Computed values

| crystal | symmetry | system | method | remark | result |
|---|---|---|---|---|---|
| hafnium titanium niobium nitride HfTi2Nb2N5 | R3m, rhombohedral | -2% uniaxial strain along [11-20] | SevenNet-0 (machine-learned potential) | - | ΔE vs. the undeformed cell 2.380 meV/atom; applied uniaxial stress (σ > 0 for tension) -3.541 GPa |
| MoReSe4 | - | sheet | optB88-vdW | - | workfunction 4.58 eV |
| intermetallic ScTaFe2 | Fm-3m, cubic | - | r2SCAN | - | bulk modulus K 193 GPa |
| ClIn2P | P-6m2, hexagonal | - | rev-vdW-DF2 | doubtful | electron band mass 0.77 m_e |